{"compound": "Heusler MgPd2In", "method": "DFT-r2SCAN", "ρ(300 K) for 8 nm × 8 nm wire from r2SCAN [μΩ-cm]": 16.9}
{"compound": "K2NiF4-type barium orthostannate", "method": "DFT-HSE06", "theoretical electronic band gap [eV]": 4.46}
{"compound": "sodium mercury tin telluride (Na2HgSnTe4)", "space_group": "I-4", "method": "r²SCAN+rVV10", "net magnetization [Bohr magnetons per atom]": 0.00}
{"compound": "La2 Mg1 Si2 Te2", "space_group": "P-3m1", "method": "phonons alone in PBEsol, at 300 K", "electron mean free path at 300 K [nm]": 9.5}
{"compound": "MgGa2 intermetallic", "space_group": "Cmcm", "method": "DFT-r2SCAN", "formation energy [eV per atom]": -0.05, "expt.": "MgGa2 (phase not stated): formation enthalpy = -0.11815 eV/atom (referred to solid Mg and solid Ga)"}
{"compound": "lutetium thorium sulfide (Lu2ThS)", "space_group": "R-3m", "method": "DFT-PBEsol", "electron-phonon resistivity at 300 K along the direction of highest conductivity [μΩ-cm]": 32.21, "ratio of the largest to the smallest principal resistivity": 1.14, "phonon contribution to the electrical resistivity at 77 K (Ziman formula) [μΩ-cm]": 7.17, "phonon-limited TCR at 300 K [% per K]": 0.34, "Drude scattering time τ at 300 K [fs]": 7.7, "DFT-PBEsol intraband plasma frequency [eV]": 4.34}
{"compound": "NaAu4Al4 intermetallic", "space_group": "I422", "system": "temperature: 300", "method": "PET-OMAD, anharmonic (SCPH), on a structure that the potential relaxed and DFT didn't", "minimum static SCPH frequency in the supercell at 300 K with a machine-learning interatomic potential [cm^-1]": 22, "static frequency of the softest cell-doubling mode at 300 K (SCPH, machine-learned potential) [cm^-1]": 22, "degree of anharmonicity at 300 K with zero-point vibrations included (SCPH, ML potential)": 0.25, "SCPH phonon free energy at 300 K using a machine learning interatomic potential [meV per atom]": -33.7, "dynamical stabilization temperature (SCPH, machine-learned potential) [K]": 0.0, "anharmonicity score at 300 K for classical nuclei from SCPH with an ML potential": 0.25}
{"compound": "LiCa2NTe", "space_group": "P4/mmm", "method": "DFT-HSE06", "theoretical minimum direct energy gap [eV]": 1.31}